Calculated properties

Formula & Case & Method & Remark & Result \\
\hline
asymmetrical [110] tilt boundary ($\bar{1}$ 1 0)∥(0 0 $\bar{1}$) (90.0° misorientation) in NiAl with the CsCl structure & - & r2SCAN + Landauer transport & this method missed its lab check on pure metals' clean boundaries; a form of nearly equal energy has another resistance & area-specific resistance 0.764 fΩ m²; 1 − T̄ for electrons incident from the ($\bar{1}$ 1 0) grain (T̄ = mean transmission probability) 44.6 %; 1 − T̄ for electrons incident from the (0 0 $\bar{1}$) grain (T̄ = mean transmission probability) 42.3 %; area-normalised Landauer conductance, G/A 0.5681 ×10¹⁵ S/m² \\
hcp Ru (30$\bar{3}$2)[1$\bar{2}$10] symmetric tilt boundary & - & LAK + Landauer transport & the same calculation in r2SCAN missed its lab check & area-specific resistance 0.685 fΩ m²; average electron reflection coefficient 51.4 %; area-normalised Landauer conductance, G/A 0.7514 ×10¹⁵ S/m² \\
W-W contact between bcc (110) faces with interfacial O at 15.8 at/nm² & bottom-up layer sequence, 0° between close-packed rows & PBEsol + Landauer transport & the same calculation in r2SCAN missed its lab check on sharp joins of pure metals; an idealized interface & area-specific resistance 4.32 fΩ m²; average electron reflection coefficient 79.3 %; area-normalised Landauer conductance, G/A 0.1838 ×10¹⁵ S/m² \\
33.3° [111] asymmetric tilt grain boundary ($\bar{1}$ 7 $\bar{6}$)/($\bar{2}$ 3 $\bar{1}$) in fcc Cu & - & PBEsol + Landauer transport & the same calculation in r2SCAN missed its lab check & area-specific resistance 0.255 fΩ m²; 1 − T̄ for electrons incident from the ($\bar{1}$ 7 $\bar{6}$) grain (T̄ = mean transmission probability) 23.5 %; 1 − T̄ for electrons incident from the ($\bar{2}$ 3 $\bar{1}$) grain (T̄ = mean transmission probability) 22.2 %; area-normalised Landauer conductance, G/A 0.8950 ×10¹⁵ S/m² \\
Σ57 (558)[1-10] symmetric tilt grain boundary in bcc Mo & - & LAK + Landauer transport & the same calculation in r2SCAN missed its lab check & area-specific resistance 0.731 fΩ m²; average electron reflection coefficient 45.8 %; area-normalised Landauer conductance, G/A 0.6258 ×10¹⁵ S/m² \\
Σ9 (114)[1-10] symmetric tilt grain boundary in rock-salt ZrN & - & PBEsol + Landauer transport & the same calculation in r2SCAN missed its lab check on pure metals' clean boundaries; its magnetic state is unsure & area-specific resistance 2.54 fΩ m²; average electron reflection coefficient 73.5 %; area-normalised Landauer conductance, G/A 0.2894 ×10¹⁵ S/m² \\
bcc W(110) / one sheet of 2H-TaS2 / bcc W(110) junction & bottom→top, matched at 11:8:11 surface cells, ≤ 2% strain, relative twists 11° then 11° between adjacent close-packed rows, zigzag edge direction of the sheet & PBEsol+SOC + Landauer transport & the same calculation in r2SCAN missed its lab check on sharp joins of pure metals; an idealized interface & area-specific resistance 7.87 fΩ m²; average electron reflection coefficient 85.9 %; area-normalised Landauer conductance, G/A 0.1092 ×10¹⁵ S/m² \\
the (20-23)[1-210] symmetric tilt grain boundary in hcp Os & - & PBEsol + Landauer transport & the same calculation in r2SCAN missed its lab check & area-specific resistance 0.734 fΩ m²; average electron reflection coefficient 51.1 %; area-normalised Landauer conductance, G/A 0.6960 ×10¹⁵ S/m² \\
the fcc Ir(001) / 6.8 Cl atoms per nm² / fcc Ir(001) junction & listed from the bottom up, close-packed rows parallel & r2SCAN + Landauer transport & this method missed its lab check on sharp joins of pure metals; an idealized interface; a lower structure may exist & area-specific resistance 1.30 fΩ m²; average electron reflection coefficient 72.4 %; area-normalised Landauer conductance, G/A 0.5578 ×10¹⁵ S/m² \\
asymmetric 46.4° grain boundary (12 -11 5)/(16 -3 -5) (Σ29) in L12 Al3Sc & - & r2SCAN + Landauer transport & this method missed its lab check on pure metals' clean boundaries & area-specific resistance 1.84 fΩ m²; 1 − T̄ for electrons incident from the (12 $\bar{1}$1 5) grain (T̄ = mean transmission probability) 50.7 %; 1 − T̄ for electrons incident from the (16 $\bar{3}$ $\bar{5}$) grain (T̄ = mean transmission probability) 51.8 %; area-normalised Landauer conductance, G/A 0.2793 ×10¹⁵ S/m² \\
fcc Rh(111) / melt-quenched TiN (≈ 5 Å) / fcc Rh(111) trilayer & lowest-energy configuration among 3 small samples, ordered bottom → top, parallel close-packed directions, leads aligned to each other & PBEsol + Landauer transport & the same calculation in r2SCAN missed its lab check on sharp joins of pure metals; a learned potential made the glass; the film has reacted with the leads & area-specific resistance 2.86 fΩ m²; average electron reflection coefficient 86.3 %; area-normalised Landauer conductance, G/A 0.3014 ×10¹⁵ S/m² \\
fcc Rh Σ3 [1$\bar{1}$0] ATGB with (331)/(5 5 11) planes & - & PBEsol + Landauer transport & the same calculation in r2SCAN missed its lab check & area-specific resistance 0.198 fΩ m²; 1 − T̄ for electrons incident from the (331) grain (T̄ = mean transmission probability) 30.5 %; 1 − T̄ for electrons incident from the (5 5 11) grain (T̄ = mean transmission probability) 31.8 %; area-normalised Landauer conductance, G/A 1.577 ×10¹⁵ S/m² \\
Σ29 (423)[11-2] symmetric tilt grain boundary in fcc Al & - & PBEsol + Landauer transport & the same calculation in r2SCAN missed its lab check & area-specific resistance 0.363 fΩ m²; average electron reflection coefficient 34.9 %; area-normalised Landauer conductance, G/A 0.9603 ×10¹⁵ S/m² \\
the asymmetric 90° grain boundary (-2 -2 1)/(1 2 -2) in C49 ZrSi2 & - & LAK + Landauer transport & the same calculation in r2SCAN missed its lab check on pure metals' clean boundaries; nearly the same lattice carries on across it, as at a twin & area-specific resistance 2.84 fΩ m²; 1 − T̄ for electrons incident from the ($\bar{2}$ $\bar{2}$ 1) grain (T̄ = mean transmission probability) 46.0 %; 1 − T̄ for electrons incident from the (1 2 $\bar{2}$) grain (T̄ = mean transmission probability) 51.9 %; area-normalised Landauer conductance, G/A 0.1723 ×10¹⁵ S/m² \\
fcc-Ag Σ9(221) GB (symmetric tilt, [1$\bar{1}$0] axis) & - & PBEsol + Landauer transport & the same calculation in r2SCAN missed its lab check & area-specific resistance 0.265 fΩ m²; average electron reflection coefficient 18.9 %; area-normalised Landauer conductance, G/A 0.7123 ×10¹⁵ S/m² \\
fcc Au Σ3 [1$\bar{1}$0] ATGB with (77$\bar{5}$)/($\bar{1}$ $\bar{1}$ 11) planes & - & PBEsol + Landauer transport & the same calculation in r2SCAN missed its lab check & area-specific resistance 0.224 fΩ m²; 1 − T̄ for electrons incident from the (77$\bar{5}$) grain (T̄ = mean transmission probability) 15.1 %; 1 − T̄ for electrons incident from the ($\bar{1}$ $\bar{1}$ 11) grain (T̄ = mean transmission probability) 17.1 %; area-normalised Landauer conductance, G/A 0.7217 ×10¹⁵ S/m² \\